Calculated properties

[r2SCAN with hybrid band edges] a-In0.6Sc0.4O1.5/GaN gate stack (remark: a learned potential made the glass; this method failed a lab check: barrier for electrons): electron barrier from GaN into In0.6Sc0.4O1.5 = -0.613 eV
[HSE06 with spin–orbit coupling] GaAs–In0.25Al0.375Ga0.375As heterointerface on a (001) GaAs substrate: electron barrier from GaAs into In0.25Al0.375Ga0.375As = 0.110 eV, hole barrier from GaAs into In0.25Al0.375Ga0.375As = 0.103 eV, computed bandgap of GaAs = 1.304 eV, computed bandgap of In0.25Al0.375Ga0.375As = 1.517 eV
[r2SCAN+rVV10 with HSE06 band edges] P42/nmc Zn3P2(101) on Pmc21 AlGaN2(010) [wurtzite (10-10)]: hole barrier from Zn3P2 into AlGaN2 = 2.41 eV, electron barrier from AlGaN2 into Zn3P2 = -0.80 eV
[r2SCAN+rVV10] orthorhombic Cu2HgSiS4(010) on top of cubic CsH(100): work of separation (WoS) = 0.38 J/m^2, shortest distance across the interface = 1.55 Å, dipole potential step across the interface = 1.30 eV